Simulation summary

With DFT-LDA, we obtain for the (11-20) surface of CdHgSe2 [P3m1] (4.3 Å film) (remark: doubtful: it includes the strain energy of another functional's geometry) a surface energy of 0.4 J m-2.
With revPBE, we obtain for the (10-10) surface of wurtzite InP [P63mc] (14.6 Å film) (remark: doubtful: it includes the strain energy of another functional's geometry) a surface energy of 0.4 J m-2. Experimentally, InP (F-43m) has a surface energy of 0.86 J/m² ((110) face, fracture surface energy).